Calculated properties

With r2SCAN, we obtain for a sheet of NbWTe4 (+1% biaxial strain in its plane) a strain energy per atom of 1.892 meV per atom and a mean in-plane stress (σxx + σyy)/2 (negative in compression) of 0.814 N/m.
With PBE+D3(BJ), we obtain for monoclinic SnTiHf2S8 [Cm] (ε_biax = +3% in the (100) plane) a strain energy per atom of 17.39 meV per atom and a half-trace of the in-plane stress tensor (compression negative) of 4.293 GPa.
With RPBE, we obtain for rock-salt AgCl [Fm-3m] (ε_biax = +1.5% in the (110) plane) a strain energy per atom of 1.375 meV per atom and a half-trace of the in-plane stress tensor (compression negative) of 0.423 GPa.
Calculations on trigonal Al3PAs2 [P3m1] (ε_biax = +1% in the (0001) plane) with PET-MAD-S 1.6 (machine-learned potential) yield a strain energy per atom of 2.193 meV per atom and a half-trace of the in-plane stress tensor (compression negative) of 1.569 GPa.